Simulation summary

Q: What does DFT (PBEsol) give for GaAlO3 (R3c)?
A: The energy relative to the R-3 order is 0.134 meV/atom.